{"compound": "decomposition of chemisorbed or physisorbed RuHCl3 to surface-bound RuCl3 and H on Al/Ru-terminated RuAl(110)", "method": "rev-vdW-DF2", "Ru–H distance in the transition state, breaking bond [angstrom]": 2.11, "ν‡ (magnitude of the imaginary frequency, fixed slab) [1/cm]": 389, "net atomic Bader charges summed over the adsorbate in the transition state [e]": -1.93, "E_ZPE(TS) − E_ZPE(IS) [eV]": -0.08}
{"compound": "wet chemical oxidation of the Ge-Si bond in SiGe (cluster model GeH3-SiH3) by ClO⁻ in water", "system": "oxidation by a one-step mechanism, 1 mol dm⁻³ etchant, 3 explicit water molecules added", "method": "LC-ωPBE-D3(BJ)/SMD//B3LYP-D4", "remark": "this method missed its lab check; the change with temperature is unreliable; only the oxidant's O transfer was searched, and its Cl transfer may be much faster; ωB97M-V's barriers for Ge and SiGe are far above those from measured etch rates", "log₁₀(k_TST/s⁻¹) per bond (80 °C, [etchant] = 1 M)": -1.1}